formula	symmetry	system	functional	remark	EA [eV]
monoclinic Pb5STe4 (010) surface	C2/m, #12	6.7 Å thick film	HSE06	-	4.20
orthorhombic MoO2Cl2	Pmc2_1, #26	freestanding sheet, number of layers: 2	LAK	-	5.93
orthorhombic PdGeS3	Cmc2_1, #36	freestanding sheet, number of layers: 3	HLE16	doubtful: the cell may not be fully relaxed	6.41
rhombohedral NaHgF3 (11-20) surface	R3c, #161	11.7 Å thick film	r2SCAN	-	5.01
monoclinic In6PSb5 (100) surface	C2, #5	20.4 Å thick film	PBEsol	-	4.29
monoclinic Mo2S2SeTe	C2/m, #12	freestanding sheet, number of layers: 2	TASK	-	4.07
orthorhombic MgHg4STe4 (010) surface	Imm2, #44	9.1 Å thick film	PBEsol	-	4.22
BaZnO2	Pnma	(100) surface, 11.9 Å film	PBEsol	-	1.77